Relaxed structures from a DFT study of Cu on Ga's site at the Ga core of the 30° Shockley partial in GaP (F-43m)

They can include metastable forms and reference structures, such as a clean host or a free molecule. Learned potentials proposed many of the starting structures, and made any amorphous part.

The defect in the dipole's cell (CuGa287P288), relaxed in r2SCAN:
576
Lattice="20.6184 -18.908 0.9328 19.5518 18.908 -0.8187 0 0 15.4207" pbc="T T T"
P 12.014 9.042 -0.338
Ga 27.622 9.827 -0.277
P 16.535 5.895 -0.17
Ga 25.442 6.673 -0.186
P 18.739 9.033 -0.156
P 25.411 9.03 -0.197
Ga 14.258 9.827 -0.225
P 14.28 12.193 -0.209
P 21.072 2.74 -0.054
Ga 16.601 3.539 -0.103
Ga 23.289 3.526 -0.074
P 23.225 5.885 -0.136
Ga 18.767 6.674 -0.137
Ga 20.967 9.814 -0.149
P 20.967 12.175 -0.122
Ga 16.521 12.975 -0.137
Ga 23.188 12.958 -0.147
P 16.581 15.337 -0.066
P 23.209 15.318 -0.079
Ga 18.822 16.135 -0.033
P 12.474 -0.441 0.144
P 18.972 -0.4 0.072
Ga 14.63 0.397 0.059
Ga 21.189 0.383 0.059
Ga 25.817 -2.758 0.247
Ga 12.494 -2.807 0.279
P 28.163 -6.681 0.398
Ga 10.315 -6.058 0.449
P 30.414 -3.464 0.405
Ga 30.402 -5.843 0.493
P 10.346 -3.743 0.455
P 8.069 -6.739 0.568
Ga 5.861 -2.791 0.684
Ga 32.678 -2.698 0.804
P 5.904 -0.413 0.818
Ga 3.755 0.423 0.918
P 39.612 -0.403 1.034
Ga 37.397 0.398 1.069
P 4.057 2.771 1.149
P 32.844 -0.345 1.167
Ga 6.327 3.541 1.217
P 6.383 5.902 1.32
Ga 33.153 3.597 1.414
P 33.196 5.951 1.466
Ga 8.638 6.659 1.504
P 9.213 -0.601 1.615
P 10.986 2.696 1.627
P 30.938 2.893 1.602
Ga 28.753 6.743 1.62
P 28.74 9.087 1.638
Ga 10.893 9.855 1.565
Ga 13.215 3.529 1.738
P 13.162 5.89 1.663
P 26.558 5.903 1.737
Ga 15.402 6.677 1.741
P 15.385 9.039 1.714
Ga 24.301 9.811 1.74
P 17.728 2.746 1.85
Ga 26.617 3.539 1.789
P 19.887 5.887 1.8
Ga 22.111 6.669 1.792
P 22.08 9.028 1.776
Ga 17.621 9.821 1.767
P 17.634 12.184 1.793
P 24.293 12.169 1.764
Ga 19.865 12.97 1.814
P 28.866 -0.397 1.93
P 24.407 2.745 1.86
Ga 19.953 3.528 1.863
P 19.914 15.332 1.887
Ga 22.14 16.13 1.875
P 15.656 -0.398 2.04
P 22.313 -0.407 2
Ga 11.305 0.373 1.997
Ga 17.87 0.392 2.002
Ga 24.519 0.385 1.977
P 17.999 -16.143 2.098
Ga 20.224 -15.347 2.075
P 20.231 -3.546 2.116
Ga 15.78 -2.757 2.137
Ga 22.454 -2.764 2.124
P 20.292 -12.985 2.157
Ga 15.858 -12.183 2.211
Ga 22.523 -12.2 2.172
P 15.865 -9.825 2.241
P 22.547 -9.838 2.203
Ga 24.782 -9.057 2.249
Ga 18.085 -9.045 2.201
P 18.064 -6.686 2.189
P 24.775 -6.695 2.227
Ga 20.288 -5.904 2.177
P 13.574 -3.558 2.224
P 26.969 -3.543 2.215
Ga 30.925 0.628 2.214
Ga 13.612 -5.918 2.263
Ga 27.011 -5.903 2.298
Ga 9.188 -2.89 2.307
Ga 29.201 -2.715 2.256
P 29.278 -9.87 2.398
Ga 11.417 -9.068 2.37
P 11.403 -6.719 2.399
P 31.531 -6.674 2.451
Ga 6.956 -5.962 2.51
Ga 33.782 -5.91 2.642
P 6.973 -3.609 2.559
Ga 7.21 0.39 2.627
P 33.834 -3.547 2.712
Ga 36.098 -2.777 2.805
P 2.724 -0.408 2.847
Ga 0.524 0.403 2.89
P 36.329 -0.417 2.996
Ga 34.136 0.368 3.058
P 7.498 2.708 3.133
P 34.245 2.756 3.301
Ga 32.097 6.724 3.414
Ga 9.778 3.443 3.48
Ga 29.887 3.698 3.546
P 9.774 5.832 3.463
P 29.858 6.022 3.542
P 12.015 9.039 3.517
Ga 12.013 6.66 3.566
Ga 14.258 9.823 3.63
Ga 27.63 9.84 3.582
P 14.279 12.19 3.647
P 14.352 2.742 3.708
P 27.73 2.757 3.717
P 16.529 5.888 3.686
P 23.231 5.89 3.721
Ga 18.763 6.672 3.718
Ga 25.447 6.682 3.667
P 18.74 9.033 3.698
P 25.416 9.04 3.659
Ga 20.969 9.818 3.706
P 20.977 12.181 3.732
Ga 16.52 12.969 3.723
Ga 23.202 12.969 3.707
P 21.08 2.743 3.803
Ga 16.591 3.529 3.756
Ga 23.295 3.53 3.78
P 16.576 15.33 3.8
P 23.253 15.335 3.773
Ga 18.814 16.129 3.828
P 19.008 -0.401 3.928
P 25.612 -0.407 3.938
Ga 14.478 0.392 3.937
Ga 21.215 0.387 3.92
Ga 27.808 0.375 3.876
P 21.329 -16.139 3.995
Ga 16.899 -15.346 4.044
Ga 23.568 -15.342 4.014
Ga 19.117 -2.759 4.036
P 12.233 -0.416 4.042
P 16.96 -12.982 4.122
P 23.639 -12.982 4.102
Ga 19.182 -12.195 4.093
P 19.198 -9.832 4.126
Ga 21.426 -9.049 4.127
P 21.41 -6.689 4.113
Ga 16.954 -5.905 4.118
Ga 23.642 -5.91 4.14
P 23.588 -3.551 4.073
P 16.903 -3.547 4.062
Ga 12.44 -2.77 4.138
Ga 25.818 -2.759 4.109
Ga 25.882 -12.202 4.17
P 25.914 -9.835 4.19
Ga 14.758 -9.049 4.18
P 14.738 -6.694 4.175
P 12.546 -9.841 4.263
Ga 28.159 -9.049 4.298
P 28.171 -6.671 4.251
Ga 10.259 -5.898 4.314
Ga 30.412 -5.838 4.341
P 10.22 -3.507 4.326
P 30.44 -3.449 4.252
P 8.059 -6.715 4.428
Ga 5.932 -2.791 4.533
Ga 32.733 -2.739 4.646
P 6.181 -0.423 4.628
Ga 3.932 0.396 4.741
Ga 31.013 0.627 4.71
P 39.585 -0.41 4.91
P 33.07 -0.412 5.017
Ga 37.392 0.402 4.959
P 4.086 2.759 4.994
Ga 6.344 3.53 5.057
P 6.393 5.897 5.163
Ga 33.192 3.617 5.253
P 33.211 5.963 5.323
P 30.998 2.873 5.426
Ga 8.642 6.659 5.351
Ga 10.894 9.856 5.418
P 10.943 2.672 5.507
P 13.15 5.873 5.523
Ga 28.755 6.738 5.492
P 28.742 9.082 5.498
Ga 13.194 3.506 5.603
Ga 26.615 3.543 5.63
P 26.558 5.905 5.592
Ga 15.394 6.666 5.597
Ga 22.11 6.669 5.646
P 15.382 9.03 5.569
P 22.077 9.028 5.631
Ga 17.619 9.815 5.623
Ga 24.297 9.808 5.596
P 17.636 12.178 5.648
P 24.286 12.164 5.625
P 17.731 2.747 5.702
P 24.409 2.746 5.718
Ga 19.955 3.53 5.716
P 19.886 5.888 5.654
Ga 19.867 12.968 5.667
P 19.921 15.331 5.737
Ga 22.148 16.135 5.718
P 15.674 -0.404 5.838
P 29.089 -0.337 5.782
Ga 17.879 0.392 5.827
Ga 20.226 -15.34 5.933
P 22.323 -0.404 5.873
Ga 24.532 0.388 5.857
P 18.001 -16.139 5.956
P 20.292 -12.979 6.013
Ga 22.523 -12.189 6.028
P 18.067 -6.682 6.05
Ga 20.292 -5.901 6.036
P 13.576 -3.565 6.045
P 20.236 -3.543 5.978
Ga 15.781 -2.762 5.977
Ga 22.461 -2.762 5.985
Ga 11.176 0.365 6.046
Ga 15.872 -12.175 6.066
P 15.87 -9.819 6.101
P 22.55 -9.828 6.058
Ga 18.091 -9.04 6.059
Ga 24.788 -9.047 6.106
P 24.787 -6.682 6.082
Ga 13.616 -5.923 6.102
P 27 -3.522 6.066
Ga 29.238 -2.682 6.104
P 29.28 -9.868 6.25
Ga 11.419 -9.076 6.19
P 11.406 -6.727 6.189
Ga 27.027 -5.889 6.152
P 31.531 -6.671 6.305
Ga 6.948 -5.97 6.38
Ga 9.155 -2.886 6.375
Ga 33.785 -5.923 6.505
P 6.947 -3.623 6.454
P 33.838 -3.559 6.581
P 2.76 -0.401 6.643
Ga 36.098 -2.774 6.674
Ga 0.556 0.404 6.711
Ga 7.079 0.408 6.681
P 36.31 -0.409 6.889
Ga 34.126 0.432 6.943
P 7.459 2.737 7.009
P 9.154 -0.594 7.061
P 34.255 2.79 7.161
Ga 9.755 3.463 7.348
P 9.765 5.845 7.32
Ga 32.098 6.736 7.269
Ga 29.897 3.612 7.371
P 29.88 5.963 7.393
Ga 12.009 6.664 7.421
P 12.014 9.041 7.372
Ga 27.621 9.828 7.438
P 16.533 5.896 7.541
Ga 25.441 6.672 7.525
P 25.41 9.029 7.514
Ga 14.26 9.819 7.486
P 14.284 12.183 7.506
P 14.374 2.742 7.561
P 27.725 2.777 7.573
Ga 16.599 3.54 7.608
Ga 23.291 3.528 7.637
P 23.225 5.887 7.576
Ga 18.765 6.675 7.573
P 18.738 9.034 7.555
Ga 20.965 9.815 7.562
P 20.966 12.175 7.59
Ga 16.525 12.969 7.579
Ga 23.186 12.959 7.565
P 23.208 15.319 7.633
Ga 27.919 0.427 7.69
P 21.074 2.742 7.658
P 16.589 15.331 7.657
Ga 18.83 16.132 7.684
P 21.338 -16.138 7.845
P 18.976 -0.398 7.787
P 25.706 -0.395 7.782
Ga 14.627 0.397 7.769
Ga 21.194 0.384 7.779
Ga 16.921 -15.338 7.908
Ga 23.577 -15.343 7.859
P 23.643 -12.983 7.949
P 16.887 -3.54 7.918
P 23.609 -3.54 7.928
Ga 19.106 -2.755 7.891
P 12.471 -0.442 7.854
P 16.967 -12.975 7.981
Ga 19.189 -12.19 7.951
Ga 25.887 -12.21 8.018
P 19.205 -9.828 7.982
P 25.916 -9.841 8.044
Ga 14.75 -9.043 8.037
Ga 21.432 -9.044 7.984
P 14.724 -6.686 8.032
P 21.421 -6.683 7.968
Ga 16.944 -5.9 7.975
Ga 23.653 -5.901 7.995
Ga 12.492 -2.808 7.989
Ga 25.846 -2.753 7.964
P 12.528 -9.817 8.119
P 28.169 -6.675 8.107
P 30.425 -3.46 8.112
Ga 28.159 -9.054 8.153
Ga 10.314 -6.058 8.16
Ga 30.41 -5.851 8.201
P 10.344 -3.743 8.166
P 8.068 -6.738 8.281
Ga 5.86 -2.789 8.396
Ga 32.702 -2.765 8.503
P 5.904 -0.412 8.53
Ga 3.754 0.423 8.633
P 32.979 -0.403 8.834
P 39.641 -0.407 8.759
Ga 37.44 0.401 8.815
P 4.056 2.772 8.86
Ga 6.326 3.541 8.928
P 6.383 5.902 9.03
Ga 33.218 3.622 9.129
P 33.208 5.966 9.178
Ga 8.637 6.658 9.214
P 9.212 -0.601 9.325
Ga 31.005 0.636 9.346
P 10.985 2.696 9.338
P 30.989 2.925 9.334
Ga 28.762 6.726 9.336
P 28.744 9.073 9.345
Ga 10.892 9.854 9.275
Ga 13.214 3.53 9.448
P 13.161 5.891 9.374
P 26.562 5.902 9.446
P 15.384 9.039 9.429
Ga 26.616 3.542 9.513
P 19.885 5.888 9.51
Ga 15.4 6.677 9.454
Ga 22.109 6.67 9.503
P 22.078 9.029 9.486
Ga 17.62 9.82 9.48
Ga 24.299 9.811 9.45
P 17.633 12.182 9.509
P 24.293 12.169 9.474
Ga 19.864 12.968 9.528
P 17.726 2.747 9.559
P 24.411 2.744 9.569
Ga 19.951 3.53 9.572
P 19.914 15.33 9.604
Ga 22.141 16.129 9.589
P 15.653 -0.399 9.749
P 22.346 -0.402 9.707
P 28.99 -0.383 9.719
Ga 11.304 0.373 9.707
Ga 17.865 0.392 9.711
Ga 24.567 0.386 9.697
P 18.012 -16.138 9.819
Ga 20.235 -15.342 9.79
P 20.239 -3.541 9.825
Ga 15.779 -2.757 9.847
Ga 22.466 -2.759 9.835
P 20.297 -12.98 9.87
Ga 15.874 -12.174 9.924
Ga 22.528 -12.195 9.883
P 22.552 -9.832 9.914
Ga 18.091 -9.039 9.912
P 18.069 -6.681 9.899
P 24.785 -6.685 9.938
Ga 20.294 -5.899 9.887
P 13.573 -3.559 9.933
P 26.998 -3.527 9.932
P 15.87 -9.819 9.952
Ga 24.789 -9.05 9.961
Ga 13.612 -5.919 9.973
Ga 27.024 -5.895 10.012
Ga 9.188 -2.889 10.017
Ga 29.252 -2.742 10.005
P 29.277 -9.87 10.108
Ga 11.418 -9.071 10.079
P 11.403 -6.722 10.107
P 31.527 -6.674 10.166
Ga 6.955 -5.96 10.221
P 6.972 -3.608 10.27
Ga 7.211 0.391 10.338
Ga 33.781 -5.92 10.355
P 33.83 -3.561 10.432
Ga 36.089 -2.775 10.519
P 2.728 -0.409 10.566
Ga 0.529 0.402 10.618
P 36.301 -0.41 10.704
Ga 34.115 0.415 10.836
P 7.498 2.709 10.843
P 34.248 2.789 11.038
Ga 32.099 6.723 11.134
Ga 9.778 3.444 11.19
P 9.773 5.832 11.173
P 29.87 5.988 11.247
P 12.013 9.04 11.229
Ga 29.879 3.652 11.33
Ga 12.012 6.661 11.277
Ga 14.255 9.828 11.344
Ga 27.632 9.836 11.288
P 14.351 2.742 11.418
P 27.717 2.762 11.438
P 16.528 5.889 11.397
P 23.231 5.89 11.428
Ga 18.762 6.672 11.43
Ga 25.447 6.682 11.379
P 18.74 9.033 11.41
P 25.416 9.04 11.367
Ga 20.968 9.817 11.417
P 14.272 12.195 11.366
P 20.978 12.18 11.444
Ga 16.514 12.974 11.436
Ga 23.202 12.969 11.419
P 21.078 2.743 11.508
Ga 16.59 3.529 11.467
Ga 23.293 3.53 11.49
P 16.564 15.336 11.517
P 23.254 15.334 11.486
Ga 18.804 16.13 11.541
P 19.008 -0.401 11.63
P 25.677 -0.399 11.646
Ga 14.476 0.392 11.647
Ga 21.217 0.386 11.617
P 21.33 -16.139 11.713
Ga 23.568 -15.342 11.728
Ga 19.117 -2.758 11.743
Ga 27.895 0.407 11.691
Ga 16.908 -15.338 11.767
P 16.964 -12.974 11.838
P 23.638 -12.982 11.814
Ga 19.186 -12.19 11.806
P 19.201 -9.828 11.837
Ga 21.429 -9.046 11.838
P 21.414 -6.685 11.822
Ga 16.954 -5.904 11.828
P 16.903 -3.547 11.77
P 23.598 -3.545 11.782
Ga 12.44 -2.771 11.848
Ga 25.832 -2.756 11.829
P 12.232 -0.417 11.751
Ga 25.88 -12.204 11.88
P 25.912 -9.838 11.902
Ga 14.758 -9.049 11.892
P 14.738 -6.694 11.884
Ga 23.647 -5.906 11.851
P 12.544 -9.842 11.972
Ga 28.156 -9.053 12.009
P 28.166 -6.678 11.966
Ga 10.259 -5.9 12.024
P 10.221 -3.508 12.035
P 30.433 -3.466 11.995
P 8.06 -6.718 12.135
Ga 30.404 -5.844 12.061
Ga 5.933 -2.79 12.245
Ga 32.718 -2.696 12.349
P 6.184 -0.423 12.341
Ga 3.936 0.395 12.455
P 32.861 -0.369 12.618
P 39.56 -0.408 12.625
Ga 37.352 0.395 12.684
P 4.087 2.758 12.706
Ga 6.344 3.53 12.768
P 6.392 5.896 12.874
Ga 33.136 3.637 12.99
P 33.211 5.981 13.042
Cu 30.968 0.642 13.085
Ga 8.642 6.659 13.062
Ga 10.892 9.857 13.13
P 10.944 2.672 13.218
P 30.982 2.841 13.168
P 13.15 5.874 13.233
Ga 28.762 6.73 13.199
P 28.743 9.077 13.2
Ga 13.195 3.506 13.313
P 26.558 5.907 13.3
Ga 15.393 6.668 13.308
P 15.381 9.032 13.281
P 22.078 9.026 13.341
Ga 17.618 9.817 13.333
Ga 24.299 9.807 13.305
P 24.288 12.163 13.335
P 17.732 2.746 13.41
P 24.4 2.742 13.423
Ga 19.955 3.529 13.424
Ga 26.604 3.547 13.362
P 19.887 5.887 13.363
Ga 22.111 6.668 13.356
P 17.634 12.18 13.357
Ga 19.866 12.968 13.377
P 19.918 15.331 13.446
Ga 22.146 16.134 13.427
P 15.674 -0.404 13.546
Ga 17.88 0.391 13.532
Ga 24.522 0.381 13.545
Ga 20.217 -15.344 13.649
P 22.313 -0.407 13.565
P 29.073 -0.356 13.587
P 17.992 -16.144 13.677
P 20.287 -12.983 13.726
Ga 22.517 -12.195 13.74
Ga 20.29 -5.902 13.745
P 20.233 -3.544 13.685
Ga 15.781 -2.762 13.686
Ga 22.457 -2.763 13.69
Ga 15.869 -12.167 13.782
P 15.871 -9.813 13.813
P 22.544 -9.835 13.769
Ga 24.78 -9.056 13.818
Ga 18.091 -9.038 13.77
P 18.067 -6.68 13.759
P 24.775 -6.695 13.794
Ga 13.616 -5.923 13.812
P 13.576 -3.565 13.755
P 26.98 -3.546 13.785
Ga 29.204 -2.677 13.837
Ga 11.177 0.365 13.757
Ga 11.418 -9.076 13.901
P 11.406 -6.728 13.898
Ga 27.011 -5.902 13.867
P 29.279 -9.87 13.961
P 31.525 -6.674 14.021
Ga 6.95 -5.972 14.088
Ga 9.157 -2.887 14.085
Ga 33.77 -5.897 14.218
P 6.949 -3.624 14.164
P 33.808 -3.532 14.297
Ga 36.065 -2.758 14.382
P 2.754 -0.402 14.352
Ga 0.546 0.402 14.418
Ga 7.082 0.408 14.392
P 36.196 -0.391 14.585
Ga 33.947 0.415 14.61
P 7.461 2.737 14.72
P 9.156 -0.595 14.772
P 34.216 2.777 14.872
P 9.765 5.845 15.031
Ga 32.083 6.739 14.986
Ga 9.756 3.464 15.059
Ga 29.89 3.62 15.074
P 29.865 5.975 15.111
Ga 12.009 6.665 15.132
P 14.375 2.741 15.271
P 27.711 2.766 15.278
Ga 27.825 0.397 15.381
P 25.625 -0.405 15.488
P 21.336 -16.141 15.556
Ga 16.881 -15.351 15.618
Ga 23.575 -15.346 15.57
P 23.588 -3.552 15.638
P 16.886 -3.541 15.628
Ga 19.104 -2.757 15.6
P 16.955 -12.984 15.692
P 23.641 -12.985 15.66
Ga 19.177 -12.197 15.662
Ga 25.885 -12.213 15.729
P 19.198 -9.835 15.692
Ga 21.425 -9.051 15.695
Ga 14.747 -9.042 15.748
P 14.723 -6.685 15.743
P 21.41 -6.691 15.679
Ga 16.943 -5.9 15.685
Ga 23.641 -5.91 15.705
P 12.525 -9.814 15.833
P 25.913 -9.845 15.754
Ga 28.156 -9.056 15.864
